Calculations on a Zn atom (neighbours O at 1.95, 1.97 and 2.01 Å; H at 1.72 Å; nearest metal Zn at 2.89 Å; 1.7 Å from the defect) at an O vacancy holding two H (charge 0; as two H on metals; the missing O was bonded to 1 Ga and 3 Zn; nearest metals Zn at 1.7 Å, Zn at 2.0 Å, Ga at 2.3 Å, Zn at 2.9 Å and Ga at 3.2 Å) in amorphous indium gallium zinc oxide with an atomic ratio of In:Ga:Zn = 1:3:2 with LAK ΔSCF on r2SCAN geometries (remark: not checked against measurements; a learned potential made the glass) yield a core-electron binding energy shift ΔCEBE of Zn 2p from the Zn mean in the defect-free film of 0.18 eV.

With HSE06 ΔSCF on r2SCAN+rVV10 geometries, we obtain for a surface Hf atom (bonded to 4 O and 2 H, and to Si of the adsorbate; 0.8 Å below the adsorbate-free surface's top heavy atom) beside intact adsorbed trisilylamine on HfO$_{2}$(001) (monoclinic, clean surface) (areal coverage of 0.95 per square nanometer) (remark: its lab check passed, but had no case like this; the surface is metastable, as it has a lower form; its calibration, in a metal, may not carry over; at best metastable, as a reacted form is lower; a bond of the surface opens; less sure for a transition metal in a compound) an E$_{B}$(Hf 4f7/2) (adsorbate-free surface E$_{vac}$ = 0, calibrated to one experimental line) of 21.96 eV.

Calculations on a Si vacancy near the Si$_{3}$N$_{4}$/Si(001) interface (3.8 Å into the Si from interface 1, at a site bonded to 4 Si) with TASK (remark: one site in one model; the defect moves or rebonds away from this site; includes a wider rearrangement of the stack; the carrier is trapped on other atoms nearby; its rebonding leaves an atom further out short of a bond; not converged with the cell's size; the same calculation in HSE06 missed its lab check) yield a defect level (0/-1) above E$_{V}$ of silicon of 0.49 eV.

With PBE0-D3(BJ)/SMD//B3LYP-D4, we obtain for the aqueous cleavage of the Si-B bond of SiF3-BH3⁻ (a cluster model of boron-doped silicon) by water (extra explicit H2O: 3, medium: pure water, mechanism: associative) (remark: this method missed its lab check) a Gibbs energy change ΔG for forming the prereaction complex from the separated reactants at 25 °C of 23.5 kJ/mol, a free energy of activation from the separated reactants to the first transition state at 25 °C (Si–O bond formation with 2 hydrogen transfers) of 115.6 kJ/mol, a G(first intermediate, adduct) − G(separated reactants) at 25 °C of 97.3 kJ/mol, a ΔG of TS2 vs. separated reactants (H transfer, 25 °C) of 135.1 kJ/mol, a G(INT2, adduct) − G(separated reactants) at 25 °C of 9.3 kJ/mol and a G(TS3, Si-B breaking) − ΣG(isolated reactants) at 25 °C of 30.6 kJ/mol.

Calculations on one N2 molecule in GeS$_{2}$ in non-crystalline form (at the minimum-energy site of one simulation cell, centre 3.79 Å from the closest atom of the guest-free glass, closest contact N···S = 3.41 Å) with r2SCAN+rVV10 (remark: not checked against measurements; a learned potential made the glass) yield a ΔE$_{sol}$ (free gas → dissolved state, negative if exothermic) of -0.25 eV and a ΔZPE of dissolution of 0.02 eV.

With r2SCAN with half a core hole, we obtain for an O atom (of a hydroxyl; neighbours In at 2.09 Å (which has 5 O), In at 2.28 Å (6 O); H at 0.977 Å; 0.98 Å from the defect) at interstitial H (charge +1; as a hydroxyl; nearest metals In at 2.4 Å, In at 2.6 Å, Ga at 2.7 Å, In at 3.1 Å and In at 3.3 Å) in amorphous In-Ga-Zn oxide (In:Ga:Zn = 2:2:1) (remark: such values missed their lab check; a learned potential made the glass; includes a lasting rearrangement of the glass) an O K-edge NEXAFS onset shift referenced to the same atom without the defect of 1.47 eV and a change in oxygen K-edge X-ray absorption centroid energy from that of the same atom without the defect of 1.53 eV.

With RPBE//rev-vdW-DF2, we obtain for CH$_{3}$ adsorbed on Al-terminated γ-TiAl(110) precovered with 17.5 F per nm² (cell cross-section 1.37 nm^2) (remark: the same calculation in rev-vdW-DF2 missed its lab check on clean surfaces; the surface itself rearranges; the layer rearranges into a lower form than its reference; the layer has a lower arrangement that the search missed; the search may have missed a lower arrangement of the layer; may include a further rebuilding of the surface) an E$_{ad}$ (negative = bound) of -2.15 eV and a ΔE$_{ads}$ relative to the clean surface (positive = weaker adsorption) of -0.58 eV.

With rev-vdW-DF2, we obtain for H$_{2}$ adsorbed on the Si-terminated Mo$_{3}$Si(110) surface precovered with 14.8 Si atoms/nm² (cell cross-section 1.35 nm^2) (remark: the layer has a lower arrangement that the search missed) a sum of net atomic Bader charges over the adsorbate of -0.01 e, an adsorption-induced work function shift Δφ of 0.00 eV and a largest harmonic frequency of the adsorbed species of 4261 cm-1.

With optB88-vdW//rev-vdW-DF2, we obtain for CH3CHI adsorbed on Mo(110) precovered with 10.7 F per nm² (1.12 nm² cell) (remark: the same calculation in rev-vdW-DF2 missed its lab check on clean surfaces; the layer rearranges into a higher form than its reference, and a lower one may exist; an adsorbed state may be short-lived; the layer has a lower arrangement that the search missed) an energy of formation from CH$_{4}$(g), HI(g) and H$_{2}$(g) of 0.88 eV.

Calculations on SiCl$_{3}$OC(CH$_{3}$)(CHC(CH$_{3}$)(O))(ads) → acac(ads) + SiCl$_{3}$(ads) on CoSi$_{2}$(110) (Co/Si-terminated) (acac: acetylacetonate) with harmonic transition-state theory on RPBE//rev-vdW-DF2 (remark: only an estimate, as no saddle converged) yield a log10 of the site-normalized backward rate constant in s⁻¹ at unit coverages, 300 °C of -0.2 and a log10 of the reaction probability per incident gas molecule at 300 °C of -15.5.

With DFT (LDA), we obtain for ZnO in the sodium chloride structure with Li occupying 4.17% of the cation positions and 2.08% of the O positions left vacant to balance the charge (zero pressure, one Zn$_{46}$Li$_{2}$O$_{47}$ SQS) (remark: not checked against measurements) an a-axis lattice constant of 4.207 Å.

With HSE06//r2SCAN+rVV10, we obtain for the reaction O(surface) + 1/2 S2(g) → S(surface) + 1/2 O2(g) on pristine bixbyite Y$_{2}$O$_{3}$(111) after O-to-S substitution at 1.5 sites per nm² (1.94 nm^2 surface supercell) (remark: not checked against measurements) an average reaction energy from zero to this coverage of 1.35 eV.

With HSE06 ΔSCF on r2SCAN+rVV10 geometries, we obtain for an F atom (bonded to Si of the surface; F-surface Si 1.62 Å; one of 2 alike) of reacted ClF3 (split into Cl (on Si) and 3 × F (on Si)) on H-terminated Si$_{0.5}$Ge$_{0.5}$(100)-(2×1) (one H per dimer atom) (areal coverage of 0.82 per square nanometer) (remark: not checked against measurements; one random arrangement of the alloy; other products may be lower) a F 1s CLS relative to gas-phase ClF$_{3}$ (F bonded to Cl, averaged over 3 atoms) of -3.07 eV.

With DFT-PBEsol, we obtain for a random distribution of Zn on the Si sublattice of nickel monosilicide in Pnma, orthorhombic (concentration 6% on the silicon sublattice, 3.1 per 100 sites overall) a typical nearest-neighbor distance d(Zn–Zn) of 4.55 Å, a typical separation of Zn from its nearest Si neighbour of 2.61 Å, a typical separation of Zn from its nearest Ni neighbour of 2.38 Å, a typical nearest-neighbor distance d(Si–Si) of 2.63 Å, a typical separation of Si from its nearest Ni neighbour of 2.27 Å and a typical nearest-neighbor distance d(Ni–Ni) of 2.64 Å.

Calculations on gaseous CuCp (name: (cyclopentadienyl)copper) with binary-encounter-Bethe (BEB) theory on G0W0 levels//ωB97X-D3(BJ) (remark: not checked against measurements) yield a total electron-impact ionization cross section at 50 eV of 14.7 Å², a total electron-impact ionization cross section at 70 eV of 15.8 Å², a total electron-impact ionization cross section at 100 eV of 15.8 Å², a total electron-impact ionization cross section at 200 eV of 13.4 Å², a total electron-impact ionization cross section at 500 eV of 8.52 Å² and a total electron-impact ionization cross section at 1000 eV of 5.39 Å².

Calculations on Si$_{2}$Cl$_{6}$(ads) → SiCl$_{2}$SiCl$_{3}$(ads) + Cl(ads) on tetragonal MoSi$_{2}$(112) (Si termination, Cl precoverage 6.5 nm⁻²) (cell cross-section 1.24 nm^2) with rev-vdW-DF2 (remark: the saddle has no imaginary mode on a rigid slab; the surface itself rearranges; the layer rearranges into a higher form than its reference, and a lower one may exist; may include a further rebuilding of the surface; the barrier may be too low, as DFT didn't follow the whole path) yield a silicon-chlorine distance in the activated complex (bond being broken) of 3.35 Å, a total net Bader charge of the adsorbed species in the TS geometry of -0.65 e and a ZPE difference between transition state and initial state of -0.03 eV.